DFT results

formula  symmetry  case  theory  remark  result
Tl2CdGeTe4  I-42m  -  r2SCAN + SOC  The undoped crystal's own electrons and holes change the coefficient by 10 μV/K or more up to 10¹⁹ per cm³ at 600 K and up to 10¹⁹ at 900 K, and the second set's often at heavier doping and lower temperature too. Those values, of which some even have their sign reversed, hang on the gap, and on giving electrons and holes the same relaxation time. r2SCAN usually makes a gap too narrow. HSE06 gives these bands a gap of 0.59 eV  intrinsic a-axis thermopower at 300 K -102 μV/K; intrinsic a-axis thermopower at 600 K -63 μV/K; intrinsic a-axis thermopower at 900 K -68 μV/K; intrinsic Seebeck coefficient along the c axis at 300 K -719 μV/K; intrinsic Seebeck coefficient along the c axis at 600 K -398 μV/K; intrinsic Seebeck coefficient along the c axis at 900 K -266 μV/K
Ca3P6O6N8  P-3  electrons  HSE06 + SOC  -  peak thermoelectric power factor per relaxation time at 300 K 4.5 ×10¹⁰ W/(m K² s); peak thermoelectric power factor per relaxation time at 600 K 11 ×10¹⁰ W/(m K² s); peak thermoelectric power factor per relaxation time at 900 K 16 ×10¹⁰ W/(m K² s)